Computed values

DFT-PBEsol predicts that a-Ru₃₅Ti₆₅ (melt-quench model) (remark: one sample is partly crystalline; a learned potential made the glass) has a density of states at the Fermi level of 1.1 states/(eV atom).
DFT (r2SCAN) gives a suspended 0.59 nm diameter [21̄1̄0]-oriented nanowire of tantalum disilicide (P6₂22) (Ta₃Si₆ per period, 9 atoms in total) (remark: partly reconstructed from the ideal cut) a density of states at the Fermi level of 0.156 states/(eV atom).
DFT-PBEsol gives a random distribution of Ga on the W sublattice of tungsten (Im3̄m) (concentration of 3.0 per 100 host sites) a density of states at the Fermi level of 0.43 states/(eV atom).
DFT-PBEsol predicts that a random distribution of P on the Al sublattice of ruthenium aluminide (Pm3̄m) (11.8 defects per 100 lattice sites, i.e. 24% of the Al sublattice) has a density of states at the Fermi level of 0.49 states/(eV atom).
LDA on PBEsol geometries predicts that randomly placed Pt atoms on Cu sites in CuAl2 (I4/mcm) (2.9 per 100 lattice sites, or 9% of the Cu sites) has a density of states at the Fermi level of 0.34 states/(eV atom).
DFT-PBEsol gives a random distribution of B on the N sublattice of zirconium nitride (Fm3̄m) (2.9 defects per 100 lattice sites, i.e. 6% of the N sublattice) a density of states at the Fermi level of 0.34 states/(eV atom).
r2SCAN on rescaled PBEsol geometries gives a suspended 0.73 nm diameter [100]-oriented nanowire of nickel (Fm3̄m) (14 atoms/cell) (remark: a lower magnetic state may have been missed) a density of states at the Fermi level of 1.02 states/(eV atom).
PBEsol + non-self-consistent spin-orbit coupling on rescaled r2SCAN geometries predicts that a free-standing 0.57 nm thick (001) film of TaP (I41md) (4 atomic layers, unlike faces with the top one Ta-terminated, with 9 O atoms/nm² adsorbed in an ordered layer on the top face) has a density of states at the Fermi level (per atom of the conductor) of 0.336 states/(eV atom).
RPBE on rescaled r2SCAN geometries gives a suspended (100)-oriented film, 1.34 nm in thickness, of tantalum carbide (Fm3̄m) (number of atomic layers N = 6) a density of states at the Fermi level of 0.273 states/(eV atom).
LDA on PBEsol geometries predicts that a random distribution of Sb on the Ir sublattice of iridium (Fm3̄m) (concentration of 2.9 per 100 host sites) has a density of states at the Fermi level of 0.89 states/(eV atom).
DFT-PBEsol gives a random distribution of Mo on the Si sublattice of molybdenum disilicide (I4/mmm) (defect concentration 18% on the Si sublattice, 12.2 per 100 sites overall, FM starting configuration) (remark: run without spin, though such a defect may be magnetic; a cell changed shape, which a film might not allow; relaxed without spin) a density of states at the Fermi level of 0.36 states/(eV atom).
r2SCAN on PBEsol geometries predicts that a random distribution of Cu on the Co sublattice of cobalt disilicide (Fm3̄m) (2.9 defects per 100 lattice sites, i.e. 9% of the Co sublattice) has a density of states at the Fermi level of 0.27 states/(eV atom).
LDA on PBEsol geometries predicts that a random distribution of Cu on the Al sublattice of aluminum (Fm3̄m) (concentration of 25.0 per 100 host sites) has a density of states at the Fermi level of 0.34 states/(eV atom).
DFT-PBEsol predicts that a-Rh₅₀Ti₅₀ (melt-quench model) (remark: a learned potential made the glass) has a density of states at the Fermi level of 0.86 states/(eV atom).
RPBE on rescaled r2SCAN geometries gives a free-standing 0.36 nm thick (101) film of Ru2Al3 (I4/mmm) (6 atomic layers, both faces Al-terminated and cut 0.58 Å above the next Al layer) (remark: partly reconstructed from the ideal cut) a density of states at the Fermi level of 0.390 states/(eV atom).
PBEsol on rescaled r2SCAN geometries gives a suspended 1.35 nm diameter [010]-oriented nanowire of platinum silicide (Pnma) (Pt₁₇Si₁₇ per period, 34 atoms in total) a density of states at the Fermi level of 0.502 states/(eV atom).
LDA on PBEsol geometries predicts that a random distribution of Cl on the Si sublattice of titanium disilicide (Fddd) (11.9 defects per 100 lattice sites, i.e. 18% of the Si sublattice) has a density of states at the Fermi level of 0.44 states/(eV atom).
RPBE on rescaled r2SCAN geometries gives a free-standing 0.68 nm thick (11-20) film of Ru (P63/mmc) (5 atomic layers, with 5 N atoms/nm² adsorbed in an ordered layer on the top face) (remark: functionals differ widely on its moments) a density of states at the Fermi level (per atom of the conductor) of 1.26 states/(eV atom).
r2SCAN on PBEsol geometries gives a random distribution of Ag on the Al sublattice of scandium trialuminide (Pm3̄m) (2.9 defects per 100 lattice sites, i.e. 4% of the Al sublattice) a density of states at the Fermi level of 0.30 states/(eV atom).
DFT-PBEsol predicts that disorder due to antisite defects in AlSc₂ (P6₃/mmc) (long-range atomic order 0.01, ordered limit 1, random limit 0) (remark: the lattice partly rebuilt itself on relaxing; a cell changed shape, which a film might not allow) has a density of states at the Fermi level of 1.2 states/(eV atom) and an energy above the perfect crystal of 0.159 eV/atom.
r2SCAN on PBEsol geometries predicts that randomly placed Ni vacancies in Ni3Al (Pm-3m) (2.9 per 100 lattice sites, or 4% of the Ni sites, begun with parallel moments) (remark: any ferromagnetism of this host is weak, and may not be real; this functional tends to overestimate metals' moments) has a density of states at the Fermi level of 0.58 states/(eV atom).
DFT-PBEsol predicts that a random distribution of Ta on the Cu sublattice of copper (Fm3̄m) (concentration of 5.8 per 100 host sites) has a density of states at the Fermi level of 0.39 states/(eV atom).
DFT (r2SCAN) predicts that a free-standing 1.02 nm diameter [100] nanowire of HfN (Fm-3m) (32 atoms per repeat, as Hf16N16) has a density of states at the Fermi level of 0.503 states/(eV atom).
r2SCAN on PBEsol geometries gives amorphous W72Si18C10 (melt-quenched) (remark: a learned potential made the glass) a density of states at the Fermi level of 0.50 states/(eV atom).